DFT results

formula  symmetry  case  functional  remark  result
cubic CaTi$_{2}$SnO$_{6}$  No. 225  -  GGA-PBEsol  -  ΔH$_{f}$ -2.76 eV atom⁻¹
monoclinic SnGe$_{3}$S$_{4}$  No. 6  [100] axis strained uniaxially by -1%  GGA-PBEsol  -  E$_{strained}$ − E$_{unstrained}$ 0.371 meV atom⁻¹; stress along the uniaxial loading direction (positive for tension) -0.548 GPa
trigonal Sn$_{2}$GeSi  No. 156  (0001) plane strained biaxially by +0.75%  LDA  without LO-TO splitting  ω$_{max}$(Γ) 346 1/cm
cubic zirconium(IV) oxide  No. 225  -  r²SCAN  -  direction-averaged hole mass m$_{h}$ (harmonic mean) 0.707 m_0